Simulation summary

We ran r2SCAN+rVV10 on rescaled r2SCAN geometries on interstitial I in Al3Sc (space group Pm-3m) (I takes a site of Al and pushes that atom out, under 1 bar each of HI and H2, if no compound forms) (remark: not checked against measurements; the small cell strains the interstitial, raising its energy) and found that its log10 of the solubility in I atoms per host atom (100 °C) is -78.6, its log10 of the solubility in I atoms per host atom (400 °C) is -45.7 and its log10 of the solubility in I atoms per host atom (800 °C) is -30.4.
We ran RPBE on rescaled r2SCAN geometries on Iᵢ in W (space group Im3̄m, cubic) (HI and H₂ partial pressures of 1 bar each, compound formation neglected) (remark: not checked against measurements; the small cell strains the interstitial, raising its energy) and found that its log10 of the solubility in I atoms per host atom (100 °C) is -196.7, its log10 of the solubility in I atoms per host atom (400 °C) is -111.2 and its log10 of the solubility in I atoms per host atom (800 °C) is -71.5.